With DFT-r2SCAN, we obtain for trigonal Ag2Cu3Ir (P-3m1) a lowest optical phonon at the zone centre (negative if imaginary) of 42.37 cm⁻¹.
Calculations on trigonal Te (P3_121) (+1% uniaxial strain parallel to [0001]) with PBEsol+D3 (remark: doubtful: it relaxed to a cell whose proportions differ from the given one's by over 8%) yield a lowest optical phonon at the zone centre (negative if imaginary) of 81.26 cm⁻¹.
Calculations on SrLaZnNbO6 (P1) with DFT-PBEsol yield a shear modulus (Hill average) of 56.56 GPa, a Young's modulus (Hill average) of 150.9 GPa, a Poisson's ratio (Hill average) of 0.334, a longitudinal speed of sound in a polycrystal of 5.985 km/s and a transverse speed of sound in a polycrystal of 2.989 km/s.
Calculations on monoclinic BaMgSr2Te4 (P2/m) with DFT-PBEsol yield a bulk modulus of 37 GPa.
When GaSb (F-43m) is measured, the band gap is 0.72 eV (cubic, 300 K). Calculations on GaSb-I with DFT-HSE06 yield a calculated band gap of 0.83 eV.
Calculations on orthorhombic AlAsInP (Pmm2) with DFT-PBEsol yield a calculated band gap of 1.03 eV.
Calculations on monoclinic Mg2Pb2SSeTe2 (Pm) with DFT-PBEsol (remark: doubtful) yield a mean electronic relative permittivity of 12.45 and a long-wavelength refractive index (mean over directions) of 3.528.
Calculations on tetragonal La4Pd3Pt3Y2 (I4/mmm) (in the Ca2La4Pd3Pt3 lattice) with DFT-PBEsol yield a density of states within about 0.4 eV of the Fermi level of 0.773 states/eV per atom.
Calculations on monoclinic ordered Sn0.25Si0.625Ge0.125 (Pm) with DFT-HSE06 yield a bulk modulus of 75 GPa.
With HISS, we obtain for tetragonal ordered GaSb0.2As0.8 (I-4) a lowest optical phonon at the zone centre (negative if imaginary) of 92.31 cm⁻¹.
Calculations on MgSc2Se (R-3m) with DFT-r2SCAN yield a density of states within about 0.2 eV of the Fermi level of 0.732 states/eV per atom, a mean Fermi velocity of 3.238 10⁵ m/s, a Drude plasma energy (mean over directions) of 3.314 eV, a Drude plasma energy (in the basal plane) of 3.232 eV, a Drude plasma energy (along c) of 3.473 eV and a resistivity times mean free path, ρλ (mean over directions) of 16.59 10⁻¹⁶ Ω m².
Calculations on monoclinic AsLiSSe (Pm) with PET-OMAD-S (machine-learned potential) yield a volume of 19.6 Å³/atom.